The etch step *AsH2 + *AsH → *As + AsH3(g) (AsH3 forming from AsH2 and a neighbouring AsH; once the site has reacted with 3 HF) on adsorbate-free GaAs(110) (1.35 nm² cell) was studied in RPBE//r2SCAN+rVV10 (remark: not checked against measurements; a better way to the gas may need less; the product's form varies between like surfaces; the reference surface relaxed to a lower form), where its desorption energy of the gaseous product equals 0.33 eV.
Within r2SCAN+rVV10, the reaction O-Ti(NMe2)3* + H2O → O-Ti(NMe2)2(OH)* + HNMe2 (co-reactant's ligand exchange; following O-H* + Ti(NMe2)4 → O-Ti(NMe2)3* + HNMe2; the grafted Ti is bonded to two O of the surface) on hydroxylated ZrO₂(1̄11) of the monoclinic phase, with 4.5 bridging OH groups per nm² (1.33 nm² cell) (remark: not checked against measurements; includes a rearrangement after desorption) is found to have a desorption energy of the gaseous product of -0.09 eV.
The etch step (*Si)SiCl3 + Cl(g) → *Si• + SiCl4(g) (Cl• breaking the last Si-Si back bond; once the site has reacted with 2 Cl2) on Si₀.₅Ge₀.₅(100) 2×1 with a single Cl bonded to each dimer atom (at a site where one Si atom starts bonded to Cl at 2.05, Cl at 2.06, Cl at 2.06, Si at 2.46 Å, 1.22 nm² cell) was studied in RPBE//r2SCAN+rVV10 (remark: not checked against measurements; includes the strain of a crowded layer; one random arrangement of the alloy), where its desorption energy of the gaseous product equals -0.21 eV.
The reaction O-H* + Ti(NMe2)4 → O-Ti(NMe2)3* + HNMe2 (first ligand exchange) on GaN(0001), with OH on three in four of the top Ga atoms and H2O on the rest (1.05 nm² cell) was studied in HSE06-D3(BJ)//r2SCAN+rVV10 (remark: not checked against measurements; includes a rearrangement after desorption; other bonds change too; the polar slab has an unscreened field), where its desorption energy of the gaseous product equals -1.12 eV.
Within r2SCAN+rVV10, the reaction In(CH3)2* + H* → InCH3* + CH4(g) (elimination from an adsorbed fragment; the group's CH3 leaves with the other site's H) at two bonded surface atoms (In-H and N-In(CH3)2) on otherwise clean InN(101̄0) surface (1.61 nm² cell) (remark: not checked against measurements; the surface rearranged as it relaxed) is found to have a desorption energy of the gaseous product of 0.27 eV.
Within r2SCAN+rVV10, the reaction N-H* + Ta(NtBu)(NEtMe)3 → N-Ta(NtBu)(NEtMe)2* + HNEtMe (first ligand exchange) on θ-TaN(0001) capped by a complete NH layer in place of the next N plane (0.89 nm² cell) (remark: not checked against measurements; includes a rearrangement after desorption; its electronic state is in doubt) is found to have a desorption energy of the gaseous product of -0.06 eV.
The reaction F* + SiF3* → SiF4 (ligand's removal by a reducing agent's fragment; following SiF4 → SiF3* + F*; the grafted Si is bonded to one Co of the surface) on bare Co(0001) facet (0.84 nm² cell) was studied in r2SCAN+rVV10 (remark: not checked against measurements; includes a rearrangement after desorption), where its desorption energy of the gaseous product equals -0.34 eV.
The etch step *NbF + *F → NbF2(g) (the Nb is an adatom, and takes F from the terrace) on (110) surface of niobium carrying 3.3 F per nm² on the terrace (1.23 nm² cell) was studied in RPBE//r2SCAN+rVV10 (remark: not checked against measurements; the open-shell product is less sure), where its desorption energy of the gaseous product equals 3.45 eV.
Within r2SCAN+rVV10, the reaction O-H* + Zr(NEtMe)4 → O-Zr(NEtMe)3* + HNEtMe (first ligand exchange) on hydroxylated hexagonal La₂O₃(0001) with a surface OH concentration of 10.0 × 10¹⁴ cm⁻² (1.20 nm² cell) (remark: not checked against measurements; includes a rearrangement after desorption) is found to have a desorption energy of the gaseous product of -0.14 eV.
Within rev-vdW-DF2//r2SCAN+rVV10, the etch step *WO + *F → WOF(g) (the W is an adatom, and takes F from the terrace) on (110) surface of tungsten carrying 0.9 F per nm² on the terrace (1.13 nm² cell) (remark: not checked against measurements; the open-shell product is less sure) is found to have a desorption energy of the gaseous product (from its lowest adsorbed form found) of 6.35 eV.
The reaction O-SiMe3* + Zr(NMe2)4 → O-Zr(NMe2)3* + SiMe3(NMe2) (inhibitor's displacement; following O-H* + SiMe3(NMe2) → O-SiMe3* + HNMe2; the grafted Si is bonded to one O of the surface) on hydroxylated α-cristobalite SiO₂(101) with 4.9 single silanols per nm² (1.63 nm² cell) was studied in rev-vdW-DF2//r2SCAN+rVV10 (remark: not checked against measurements; includes a rearrangement after desorption; other bonds change too), where its desorption energy of the gaseous product equals -0.65 eV.
The etch step (*Ge)(*GeH)GeF2 + HF(g) + H2O(g) → (*GeH)GeF3 + *GeH + H2O(g) (HF breaking the Ge-Ge back bond, with H2O as the proton's relay; once the site has reacted with 1 HF) on (110)-oriented germanium in which every top surface atom carries one H atom (1.36 nm² cell) was studied in r2SCAN+rVV10 (remark: not checked against measurements; a better way to the gas may need less; other bonds change too), where its desorption energy of the gaseous product equals 0.35 eV.
The reaction O-Zr(C5H5)(NMe2)2* + H2O → O-Zr(C5H5)(NMe2)(OH)* + HNMe2 (co-reactant's ligand exchange; following O-H* + ZrCp(NMe2)3 → O-Zr(C5H5)(NMe2)2* + HNMe2; the grafted Zr is bonded to two O of the surface) on hydroxylated monoclinic HfO₂(1̄11) with 2.3×10¹⁴ cm⁻² terminal and 2.3×10¹⁴ cm⁻² bridging OH groups (1.31 nm² cell) was studied in ωB97M-V//r2SCAN+rVV10 (remark: not checked against measurements; includes a rearrangement after desorption), where its desorption energy of the gaseous product equals -1.00 eV.
Within RPBE//r2SCAN+rVV10, the etch step (*Si)SiI3 + I(g) → *Si• + SiI4(g) (I• breaking the last Si-Si back bond; once the site has reacted with 2 HI) on Si(111) with a full layer of H, one on each top Si atom (1.15 nm² cell) (remark: not checked against measurements; other bonds change too; the path was followed in a higher electronic state) is found to have a desorption energy of the gaseous product of -0.32 eV.
Within r2SCAN+rVV10, the etch step *OH + *OH → *O + H2O(g) (H2O forming from OH and a neighbouring OH; once the site has reacted with 2 HBr) on pristine (111) facet of bixbyite-phase In₂O₃ (1.78 nm² cell) (remark: not checked against measurements; a better way to the gas may need less; the product is barely a minimum) is found to have a desorption energy of the gaseous product of 1.33 eV.
The etch step *Ga + *SbH2 + HF(g) → *Ga-F + SbH3(g) (HF turning SbH2 into SbH3; once the site has reacted with 2 HF) on bare GaSb(110) (1.58 nm² cell) was studied in RPBE//r2SCAN+rVV10 (remark: not checked against measurements; a better way to the gas may need less; the reference surface relaxed to a lower form), where its desorption energy of the gaseous product equals -0.13 eV.
The ligand transfer Cl* + Si(CH3)3(NMe2) → NMe2* + SiCl(CH3)3, which hands NMe2 to a top Mg atom (originally bonded to 5 Cl) on MgCl₂(101̄4) (1.56 nm² cell) was studied in r2SCAN+rVV10 (remark: not checked against measurements; includes a rearrangement after desorption), where its desorption energy of the gaseous product equals -0.68 eV.
Within ωB97M-V//r2SCAN+rVV10, the etch step *OH + *OH → *O + H2O(g) (H2O forming from OH and a neighbouring OH; once the site has reacted with 2 HCl) on bare TiO₂-terminated tetragonal SrTiO₃(001) (1.21 nm² cell) (remark: not checked against measurements; a better way to the gas may need less) is found to have a desorption energy of the gaseous product of 1.36 eV.
The etch step (*N)2(*NH)SiF + HF(g) + HF(g) → (*N)(*NH)SiF2 + *NH + HF(g) (HF breaking the Si-N back bond (to *N), with a second HF as the proton's relay) on β-Si₃N₄(0001) terminated with 6.0 NH₂/nm² and 6.0 NH/nm² (1.50 nm² cell) was studied in ωB97M-V//r2SCAN+rVV10 with a CCSD(T) cluster correction (remark: not checked against measurements; a better way to the gas may need less), where its desorption energy of the gaseous product equals 0.32 eV.
The reaction N-H* + N-Ta(NH2)4* → (N)2Ta(NH2)3* + NH3 (condensation; following N-H* + TaCl5 → N-TaCl4* + HCl and then N-TaCl4* + NH3 → N-TaCl3(NH2)* + HCl and then N-TaCl3(NH2)* + NH3 → N-TaCl2(NH2)2* + HCl and then N-TaCl2(NH2)2* + NH3 → N-TaCl(NH2)3* + HCl and then N-TaCl(NH2)3* + NH3 → N-Ta(NH2)4* + HCl; the grafted Ta is bonded to one N of the surface) on AlN(101̄0) with NH₂ on every surface Al and H on every surface N, one per atom (0.93 nm² cell) was studied in ωB97M-V//r2SCAN+rVV10 (remark: not checked against measurements; a surface group had already gained or lost an atom, unlike in the equation; the starting fragment isn't quite the equation's), where its desorption energy of the gaseous product equals 1.07 eV.